DFT results

When Ag2 Ge1 Mg1 Se4 in Ama2, #40 is calculated with PBEsol, the median of the optical transition energies is 3.131 eV and the energy relative to the I-4 ordering is 8.530 meV per atom.
We ran DD-r²SCANH on spinel cadmium indium oxide (under an applied pressure of 12 GPa) and found that its computed band gap is 3.6 eV.
We ran SevenNet-0 (machine-learned potential) on MgCd3ZnS3Se2 in P1 (P1 order with 45% unlike pairs) and found that its cell volume per atom is 26 Å^3/atom.
When BiSb3Se3 in R-3m is calculated with optPBE-vdW, the density of states within about 0.4 eV of the Fermi energy is 0.110 states/eV per atom.
We ran PET-OMat-S (machine-learned potential) on CsSrH3 in Pm-3m and found that its lowest q = 0 optical phonon frequency ν<sub>opt</sub> (minus sign if imaginary) is 57.00 cm^-1.
When ordered In<sub>0.25</sub>Al<sub>0.75</sub>P<sub>0.5</sub>Sb<sub>0.25</sub>As<sub>0.25</sub> in Cm, #8 ((100) plane strained biaxially by +2%, remaining dimensions unchanged) is calculated with r2SCAN, the computed lowest direct bandgap is 1.088 eV.
When Al1 Co1 Cu6 in P4/mmm, #123 is calculated with PET-OMat-S (machine-learned potential), the polycrystalline shear modulus in the Voigt-Reuss-Hill approximation is 57.02 GPa, the Young's modulus (Voigt–Reuss–Hill average) is 150.8 GPa, the Poisson's ratio (Voigt–Reuss–Hill average) is 0.323, the polycrystalline longitudinal sound velocity is 5.174 km/s, the transverse elastic wave velocity in the polycrystal is 2.649 km/s and the θ<sub>D</sub> from elastic constants is 386.6 K.
When Pd1 Ta6 V2 in Immm, #71 (uniaxially strained by +1.5% along [010]) is calculated with r2SCAN, the cell volume per atom is 17 Å^3/atom.